Crystal & Space group & Functional & Direct absorption onset at α = 1 μm⁻¹ [eV] & Calculated absorption threshold measured from the band-gap energy [eV] & Direct absorption onset at α = 10 μm⁻¹ [eV] & Absorption coefficient at 589 nm from direct transitions [per μm] & Ideal solar cell efficiency for a 0.5 μm thick absorber with direct absorption only [%] \\
\hline
CuSO$_{4}$ & P2$_{1}$/m & r²SCAN+rVV10 shifted to the HSE06 gap & 3.96 & 0.02 & 3.97 & 0.00 & 0.0 \\
Mg$_{2}$TaVO$_{6}$ (magnesium tantalum vanadium oxide) & R3 & r²SCAN+U shifted to the HSE06 gap & 3.22 & 0.08 & 4.73 & 0.00 & 1.3 \\
BaBi$_{2}$Mo$_{4}$O$_{16}$ (barium bismuth molybdenum oxide) & C2/c & r²SCAN shifted to the HSE06 gap with spin–orbit coupling & 3.80 & 0.01 & 3.85 & 0.00 & 0.3 \\
Rb$_{4}$U$_{3}$O$_{8}$(AsO$_{4}$)$_{2}$ & P2$_{1}$/m & r²SCAN shifted to the HSE06 gap with spin–orbit coupling & 3.67 & 0.05 & 4.10 & 0.00 & 0.7 \\
SrAg$_{2}$S$_{2}$ (strontium silver sulfide) & I4$_{1}$/amd & r²SCAN shifted to the HSE06 gap & 3.06 & 0.03 & 3.51 & 0.00 & 3.8 \\
Na$_{3}$Ni(CO$_{3}$)(PO$_{4}$) & P2$_{1}$/m & r²SCAN+U shifted to the HSE06 gap & 5.65 & 0.02 & 5.98 & 0.00 & 0.0 \\
C$_{2}$H$_{8}$N$_{2}$O$_{3}$ & Pna2$_{1}$ & r²SCAN+rVV10 shifted to the HSE06 gap & 5.70 & 0.05 & 7.02 & 0.00 & 0.0 \\
C13H10BrN3O & P-1 & r²SCAN+rVV10 shifted to the HSE06 gap & 4.13 & 0.01 & 4.13 & 0.00 & 0.0 \\